DFT results

formula & space group & case & functional & remark & Δγ per 1% of sites (dilute random solution estimate) [mJ/m²] \\
\hline
Ag & Fm-3m, #225 & Zn substituting for Ag at the (111) coherent twin boundary & r2SCAN (VASP) & this method missed its lab check & -0.5 \\
Re & P63/mmc & Be on Re's site at the I2 stacking fault on (0001) & r2SCAN meta-GGA & this method missed its lab check; the reference site may not be converged & 15.8 \\